First-principles data

Compound & Case & Theory & Remark & Result \\
\hline
InGaZnO$_{4}$ glass & reaction In-O + H2S → In-SH + H-O of one molecule with one In-O bond, at one representative 2.12 Å In–O bond, attacked In coordinated by 5 O, leaving O by 4 In at 90°, 99° and 117° to that bond & r²SCAN on r²SCAN+rVV10 geometries & the same calculation in r2SCAN+rVV10 missed its lab check on reaction energies; a learned potential made the glass; other bonds change too; the search is unsure in glasses with a metal; the attacked bond doesn't fully break & reaction energy (from the free gas and the empty glass, negative if favourable) 2.95 eV \\
otherwise Cl-covered Ge(001)-2×1 & reaction GeCl2(g) → GeCl2* (addition to dangling bonds; the Ge atom bridges the two sites) at the two atoms of one dimer (bare Ge and bare Ge), 2.56 nm² cell & HSE06-D3(BJ)//r²SCAN+rVV10 & not checked against measurements & reaction energy (from the separated reactants to the product) -1.25 eV \\
reaction Pt(CH3)3(Cp)* + O* → Pt(cyclo[CCHCHCHCH])(CH3)3* + OH* on Pt(111) & - & r²SCAN+rVV10//rev-vdW-DF2 & this method puts whole depositions too far uphill; an adsorbate's ring lies on the surface, and has nearly left its metal; a pose with a barely broken bond is lower & reaction energy (each species adsorbed separately) -1.78 eV \\
Co(0001) clean surface & reaction WF5* → WF4* + F* (further dissociation; following WF6 → WF5* + F*; the grafted W is bonded to five Co of the surface), lateral cell area of 0.84 nm² & rev-vdW-DF2//r²SCAN+rVV10 & not checked against measurements & reaction energy -0.24 eV; reaction energy (to the product, at the best site found) -0.34 eV \\
reaction Hf(N(CH3)2)3(Cp)* + H* → Hf(N(CH3)2)3* + CpH* on Hf/N-terminated HfN(100) & - & rev-vdW-DF2 & this method puts whole depositions too far uphill & reaction energy (each species adsorbed separately) -0.31 eV \\
H-terminated Si(110) except at the reaction site & reaction I* + H* → HI(g) (recombinative desorption) at two top atoms that face each other across a trough (Si-I and Si-H), lateral cell area of 1.25 nm² & r²SCAN+rVV10 & not checked against measurements & reaction energy (to the separated products) 3.17 eV \\
Al(CH3)Cl2* → AlCl2* + CH3* on Al-terminated NiAl(100) & - & RPBE//rev-vdW-DF2 & this method puts whole depositions too far uphill & reaction energy (each species adsorbed separately) 0.04 eV \\
amorphous Si$_{40}$O$_{70}$ (SiOₓ, x = 1.75) & reaction Si-O + HBr → Si-Br + H-O of one molecule with one Si-O bond, at one Si–O–Si linkage of 128°, 1.64 Å breaking bond selected for a low-energy final state, target Si bonded to 4 O, leaving O to 2 Si & r²SCAN+rVV10 & this method missed its lab check on reaction energies; the glass is a bond-switching model & reaction energy (from the free gas and the empty glass, negative if favourable) -0.45 eV \\
the reaction HI* → H* + I* on Si-terminated PtSi(011) (axes b < a < c) precovered with 6.3 I per nm² & 1.58 nm² cell & rev-vdW-DF2 & not checked against measurements; the surface itself rearranges & reaction energy (each species adsorbed separately) 0.02 eV \\
surface reaction ZrHCl$_{3}$* → ZrCl$_{3}$* + H* on aluminum-terminated D023-ZrAl$_{3}$(110) & - & RPBE//rev-vdW-DF2 & this method puts whole depositions too far uphill & reaction energy (each species adsorbed separately) 0.48 eV \\
bixbyite-structure In$_{2}$O$_{3}$(111) fluorinated to 3.4 F per nm² & ligand transfer F* + AlCl(CH3)2 → Cl* + AlF(CH3)2, which hands Cl to a top In atom (originally bonded to 3 O and 3 F), A = 1.78 nm² per surface cell & HSE06-D3(BJ)//r²SCAN+rVV10 & not checked against measurements & reaction energy (from the separated reactants to the separated products) -0.72 eV; reaction energy (from the separated reactants to the adsorbed products, before desorption) -3.00 eV; desorption energy of the gaseous product 2.28 eV \\
GeO$_{2}$ glass & reaction Ge-O + HBr → Ge-Br + H-O of one molecule with one Ge-O bond, one site chosen for a low-lying TS, d(Ge–O) = 1.75 Å, ∠Ge–O–Ge = 127°, 4 O on the attacked Ge, 2 Ge on the leaving O & PBE0-D3(BJ) on r²SCAN+rVV10 geometries & the same calculation in r2SCAN+rVV10 missed its lab check on reaction energies; a learned potential made the glass & reaction energy (from the free gas and the empty glass, negative if favourable) -0.84 eV \\
hydrogenated a-SiC containing 42 atom % H (Si$_{40}$C$_{44}$H$_{60}$ supercell) & reaction Si-CH3 + H2S → Si-SH + CH4 of one molecule with one Si-CH3 bond, one representative site: d(Si–C) = 1.89 Å, attacked Si neighbors 4 C, leaving C neighbors 3 H + 1 Si, ∠Si–C–X = 111°, 111°, 112° from this bond & rev-vdW-DF2 on r²SCAN+rVV10 geometries & the same calculation in r2SCAN+rVV10 missed its lab check on reaction energies; the glass is a bond-switching model & reaction energy (from the free gas and the empty glass, with the by-product removed to the gas, negative if favourable) -0.88 eV \\
cyclo[C(CH$_{3}$)(SiI$_{2}$)CHCHCHCH]* dissociating to (MeCp)* + SiI$_{2}$* on the silicon-terminated ZrSi$_{2}$(021) surface (axes c < a < b) & - & r²SCAN+rVV10//rev-vdW-DF2 & not checked against measurements & reaction energy (each species adsorbed separately) -0.82 eV \\
SiHBr* → SiH* + Br* on Si-terminated HfSi(210) (b < c < a) & - & r²SCAN+rVV10//rev-vdW-DF2 & not checked against measurements & reaction energy (each species adsorbed separately) -0.12 eV \\
H$_{2}$O$_{2}$* → OOH* + H*, Ir(111), 2.5 Me-amd nm⁻² precoverage & 1.61 nm² cell, Me-amd: N,N'-dimethylacetamidinate & r²SCAN+rVV10//rev-vdW-DF2 & not checked against measurements; an adsorbed state may be short-lived & reaction energy (each species adsorbed separately) -0.25 eV \\
the reaction Al(CH3)F2* → AlF2* + CH3* on Al-terminated Ni2Al3(10-11) & - & RPBE//rev-vdW-DF2 & this method puts whole depositions too far uphill & reaction energy (each species adsorbed separately) 0.34 eV \\
the reaction SiH2Br2* → SiH2Br* + Br* on Sc/Si-terminated ScSi(010) (axes c < a < b) & - & RPBE//rev-vdW-DF2 & not checked against measurements; an adsorbate has partly split; a bond is so stretched that an adsorbate may be little more than its pieces & reaction energy (each species adsorbed separately) -0.75 eV \\
GeSe glass & reaction Ge-Se + CH3OH → Ge-OCH3 + H-Se of one molecule with one Ge-Se bond, one site chosen for a low-lying TS, d(Ge–Se) = 2.36 Å, ∠Ge–Se–Ge = 97°, 4 Se on the attacked Ge, 2 Ge on the leaving Se & PBE0-D3(BJ) on r²SCAN+rVV10 geometries & the same calculation in r2SCAN+rVV10 missed its lab check on reaction energies; a learned potential made the glass & reaction energy (from the free gas and the empty glass, negative if favourable) 0.43 eV \\
(101) face of α-cristobalite (SiO$_{2}$) bearing 4.9 single silanols (≡Si–OH) per square nanometre & reaction O-InMe2* + H2O2 → O-InMe(OMe)* + H2O (oxidant's insertion; following O-H* + InMe3 → O-InMe2* + CH4; the grafted In is bonded to one O and one OH of the surface), lateral cell size 1.63 nm² & rev-vdW-DF2//r²SCAN+rVV10 & not checked against measurements; other bonds change too & reaction energy (from the separated reactants to the separated products) -2.64 eV; reaction energy (from the separated reactants to the adsorbed products, before desorption) -3.14 eV; desorption energy of the gaseous product 0.50 eV \\
hydroxylated anatase TiO2(001), with 4.7 terminal OH per nm² & reaction O-Ti(OiPr)3* → O-TiH(OiPr)2* + Me2C=O (β-hydride elimination; following O-H* + Ti(OiPr)4 → O-Ti(OiPr)3* + iPrOH; the grafted Ti is bonded to one O and one OH of the surface), 1.28 nm² cell & ωB97M-V//r²SCAN+rVV10 & not checked against measurements & reaction energy (to the separated products) 2.51 eV; reaction energy (to the separated products, at the best site found) 2.18 eV; reaction energy (to the adsorbed products, before desorption) 1.83 eV; desorption energy of the gaseous product 0.68 eV \\
reaction HCOOH* → HCO* + OH* on Mo(321) precovered with 1.2 PhEt per nm² & 1.67 nm² cell, PhEt: ethylbenzene & RPBE//rev-vdW-DF2 & not checked against measurements & reaction energy (each species adsorbed separately) -1.72 eV \\
NiSi(010) surface step SiF$_{2}$I$_{2}$(ad) → SiF$_{2}$I(ad) + I(ad) (Ni/Si-terminated, cell edges b < a < c) & - & RPBE//rev-vdW-DF2 & not checked against measurements & reaction energy (each species adsorbed separately) -1.28 eV \\
decomposition of adsorbed Al(CH$_{3}$)$_{3}$Cl to adsorbed Al(CH$_{3}$)$_{2}$Cl and adsorbed CH$_{3}$ on the Ni(111) surface & - & rev-vdW-DF2 & this method puts whole depositions too far uphill; a bond is so stretched that an adsorbate may be little more than its pieces; a pose with a barely broken bond is lower & reaction energy (each species adsorbed separately) -0.33 eV \\
reaction Mo(C6H6)2* → Mo(cyclo[CCHCHCHCHCH])(C6H6)* + H* on Si-terminated Mo5Si3(110) & - & RPBE//rev-vdW-DF2 & this method puts whole depositions too far uphill & reaction energy (each species adsorbed separately) -1.09 eV \\
the reaction Si2H6* → 2 SiH3* on Ru/Si-terminated CsCl-type RuSi(110) precovered with 12.3 F per nm² & 0.97 nm² cell & optB88-vdW//rev-vdW-DF2 & not checked against measurements; the surface itself rearranges; the layer rearranges into a lower form than its reference; an adsorbed state may be short-lived; it may split as it lands; the layer has a lower arrangement that the search missed; may include a further rebuilding of the surface & reaction energy (each species adsorbed separately) 0.24 eV \\
wurtzite-phase ZnO(10$\bar{1}$0) carrying 3.0 terminal OH/nm², 3.0 bridging OH/nm² and 3.0 H$_{2}$O/nm² & reaction O-H* + Zr(NMe2)4 → O-Zr(NMe2)3* + HNMe2 (first ligand exchange), lateral cell area of 1.34 nm² & HSE06-D3(BJ)//r²SCAN+rVV10 & not checked against measurements & reaction energy (from the separated reactants to the separated products) -1.60 eV; reaction energy (from the separated reactants to the separated products, at the best site found) -1.79 eV; reaction energy (from the separated reactants to the adsorbed products, before desorption) -1.61 eV; desorption energy of the gaseous product 0.01 eV \\
the reaction HCOOH* → HCOO* + H* on Ru(0001) precovered with 11.8 F per nm² & 1.02 nm² cell & RPBE//rev-vdW-DF2 & not checked against measurements & reaction energy (each species adsorbed separately) 1.51 eV \\
conversion of one adsorbed H$_{2}$O$_{2}$ to 2 adsorbed OH species on the rhodium (111) surface precovered by CO at an areal density of 9.9 per nm² & lateral cell area: 1.01 nm² & rev-vdW-DF2 & not checked against measurements & reaction energy (each species adsorbed separately) -2.16 eV \\
SiH$_{3}$CH$_{3}$* → SiH$_{2}$CH$_{3}$* + H* on Si-terminated CoSi$_{2}$(111) with 16.1 Si/nm² preadsorbed & lateral cell area: 1.12 nm² & r²SCAN+rVV10//rev-vdW-DF2 & not checked against measurements & reaction energy (each species adsorbed separately) -1.15 eV \\
the reaction Ti(N(CH3)2)4* → Ti(N(CH3)2)3* + N(CH3)2* on Si/Ti-terminated C54-TiSi2(131) (axes a < b < c) & - & optB88-vdW//rev-vdW-DF2 & this method puts whole depositions too far uphill & reaction energy (each species adsorbed separately) -1.58 eV \\
elementary step *MoOBr$_{4}$ → *MoBr$_{4}$ + *O on tetragonal-phase MoSi$_{2}$(110) with mixed Mo/Si termination & - & optB88-vdW//rev-vdW-DF2 & this method puts whole depositions too far uphill & reaction energy (each species adsorbed separately) -0.68 eV \\